diamond (C), Al–vacancy pair, charge -2, spin 1/2, about C2h symmetry, nucleus: C with 4 C at 1.54 to 1.55 Å, 2.47 Å from the atom with the most spin, mean of 4 alike by HSE06 hybrid DFT => isotropic HFCC for ¹³C 8.05 MHz, anisotropic ¹³C HFC A_aniso (A∥ = A_iso + 2A_aniso) 1.54 MHz, net unpaired spin inside the atomic Voronoi polyhedron 0.011 electrons, spin-up minus spin-down s occupation in the atom's PAW sphere 0.001 electrons, p-orbital spin population in the atom's PAW sphere 0.007 electrons
TaN (space group P-62m, #189), Pt substitutional on Ta, lowest-energy inequivalent site, rich limits bounded by the elemental phases or spontaneous vacancy formation, competing compounds not considered by PBEsol on r2SCAN geometries (remark: not checked against measurements; may not be converged with the cell's size) => Pt impurity formation energy in the Ta-rich limit, referenced to bulk Pt 4.05 eV, Pt impurity formation energy in the N-rich limit, referenced to bulk Pt 1.36 eV
single Cl atom inserted into amorphous Ru80P20, in a single cell, at the most stable site, nearest Ru atoms at 2.31, 2.34, 2.38, 2.47, 2.56, 2.79 Å, bare DFT energy without ZPE by r2SCAN meta-GGA (remark: not checked against measurements; a most stable site has a host atom moved to another place, and a lower one may have been missed; a learned potential made the glass) => energy change per atom on dissolving from Cl2 gas into the most stable site 1.57 eV
zinc blende SiC, vanadium substitutional on Si, μ_tot(q = +1) = 0 μB, μ_tot(q = 0) = 1 μB by r2SCAN meta-GGA (remark: such energies were too low in their lab check) => Eem^vert (e⁻ capture, initial q = +1) 0.34 eV, E_opt (vertical), electron photoionization to the conduction band from charge 0 0.96 eV, vertical optical emission energy, defect to valence band, charge 0 before capture 0.76 eV, optical ionization energy (vertical) for hole detrapping from charge +1 1.38 eV
amorphous phase of Si4O5N2, reaction Si-O + HCl → Si-Cl + H-O of one molecule with one Si-O bond, initial state with the molecule beside one typical 1.62 Å bond, which joins the target Si (neighbors: 3 O, 1 N) to the leaving O (neighbors: 2 Si, bond angle 124°) by r2SCAN+rVV10 (remark: a learned potential made the glass) => Bader charge on Si at the site of attack 3.24 e, atoms-in-molecules (AIM) net charge of the leaving oxygen -1.63 e, Bader charge of the chlorine from the molecule -0.50 e, Bader charge on the transferred H atom 0.42 e
reaction Ru(CH3C(O)CHC(CH2)O)(acac)* → Ru(acac)* + CH3C(O)CHC(CH2)O* on Al/Ru-terminated RuAl(110), acac: acetylacetonate by optB88-vdW//rev-vdW-DF2 (remark: this method puts whole depositions too far uphill) => reaction energy with each species adsorbed separately -0.45 eV
gaseous GaCl2(hfac)⁺, doublet, cation of: dichloro(hexafluoroacetylacetonato)gallium by ωB97X-D3(BJ) => distance from central Ga to ligand Cl 2.077 Å, distance from central Ga to ligand O 2.041 Å, ∠Cl–Ga–Cl 141 deg, angle Cl-Ga-O 104 deg, ∠O–Ga–O 87 deg
m-ZrO2, complex formed by a Ge substitutional on Zr and a Ge substitutional on Zr, charge +1, spin 1/2, about Ci symmetry, nucleus: O with 3 Zr at 2.09 to 2.19 Å, 2.5 Å from the atom with the most spin, mean of 2 alike by HSE06 hybrid DFT => smallest-magnitude principal value of the ¹⁷O hyperfine tensor -2.16 MHz, ¹⁷O A-tensor eigenvalue of intermediate magnitude -2.37 MHz, oxygen-17 hyperfine interaction tensor eigenvalue farthest from zero -10.6 MHz, core-polarization contribution to the ¹⁷O isotropic hyperfine coupling constant 2.07 MHz
monoclinic Ga2O3, complex formed by a F substitutional on O and a Zn substitutional on Ga, charge +1, spin 1/2, on the Ga site with 4 O at a mean 1.84 Å and the O site with 3 Ga at a mean 1.91 Å, about C1 symmetry, nucleus: Ga with 4 O at 1.82 to 1.88 Å, 3.21 Å from the atom with the most spin by HSE06 hybrid DFT => ⁶⁹Ga quadrupolar coupling constant CQ 20.7 MHz, asymmetry parameter η 0.84, net unpaired spin inside the atomic Voronoi polyhedron -0.003 electrons, spin-up minus spin-down s occupation in the atom's PAW sphere -0.002 electrons, p-orbital spin population in the atom's PAW sphere -0.003 electrons, integrated d spin density inside the atomic PAW sphere 0.001 electrons
reaction Mo((CH3)3CN)2(N(CH3)2)2* → Mo(CH3C(CH2)(CH3)N)((CH3)3CN)(N(CH3)2)2* + H* on Si-terminated tetragonal MoSi2(112) precovered with 4.8 CH3 per nm², 1.65 nm² surface supercell by harmonic transition-state theory on rev-vdW-DF2 (remark: this method missed its lab check on clean surfaces' barriers; the surface itself rearranges; the layer rearranges into a higher form than its reference, and a lower one may exist; may be too fast, as any rise to the separated fragments isn't counted) => log10(kf/s⁻¹) at 200 °C -19.1, log10(kf/s⁻¹) at 300 °C -14.5, log10(kf/s⁻¹) at 400 °C -11.3, log₁₀ of the reaction probability per gas-surface collision at 300 °C, without blocking by the layer -28.7
c-In2O3, complex formed by a N substitutional on O and a Ti substitutional on In, C1 geometry, q = +2 by RPBE at r2SCAN's lattice => nitrogen–oxygen bond distance in the defect center 1.508 Å
F/Mo(110) at a coverage of 3.6 atoms/nm², recoil ejection of Mo from the surface, θ = 0° kick along the outward normal to Mo, 8.331 eV, anchored by 10 Mo-Mo and 1 Mo-F bonds, 1.43 Å below the highest atom, 0.84 nm² cell, 0 K, single trajectory by r2SCAN molecular dynamics => instantaneous restoring force experienced by Mo at time 14.27 fs 3.57 eV/Å, instantaneous restoring force experienced by Mo at time 26.73 fs 2.89 eV/Å, instantaneous restoring force experienced by Mo at time 43.61 fs 2.14 eV/Å, instantaneous restoring force experienced by Mo at time 62.63 fs 2.05 eV/Å, instantaneous restoring force experienced by Mo at time 82.24 fs 1.78 eV/Å, instantaneous restoring force experienced by Mo at time 108.39 fs 1.33 eV/Å
β-PbF2 (111) facet, reaction Pb* + 2 F* + 2 SiBr4(g) → Pb vacancy + PbBr2(g) + 2 SiFBr3(g) at a top Pb atom (originally bonded to 7 F), surface unit cell of 1.35 nm² by RPBE//r2SCAN+rVV10 (remark: r2SCAN+rVV10 missed its lab check on which materials etch; may include a rearrangement of the surface; the vacancy's form may be peculiar to r2SCAN+rVV10) => overall ΔE per removed atom 0.89 eV
amorphous indium zinc oxide with an atomic In:Zn ratio of 1:3, O atom (bonded to 1 In and 2 Zn; 1.56 Å from the defect) at interstitial H (charge +1; as a hydroxyl; nearest metals Zn at 2.3 Å, Zn at 2.4 Å, In at 2.6 Å, In at 2.8 Å and In at 2.9 Å) by r2SCAN meta-GGA (remark: such values missed their lab check; a learned potential made the glass) => ¹⁷O QCC (C_Q) -3.10 MHz, electric field gradient asymmetry parameter 0.84
a free-standing (010) film of 5 cation layers cut from monoclinic (P21/c) Hf0.5Zr0.5O2, Hf and Zr in alternate planes, bare by HSE06 on r2SCAN+rVV10 geometries (remark: not checked against measurements; the k-mesh can miss a band edge) => ionisation energy (mean of both faces) 8.86 eV, electron affinity referenced to the mean vacuum level of the two surfaces 4.08 eV
clean ZnS(110) in the B3 (zinc-blende) structure, etch step (*Br)(*SH)2ZnBr → the surface without it + ZnBr2(g) (ZnBr2 leaving; once the site has reacted with 2 HBr), surface unit cell of 1.22 nm² by r2SCAN+rVV10 (remark: not checked against measurements; no saddle was found) => energy barrier 1.26 eV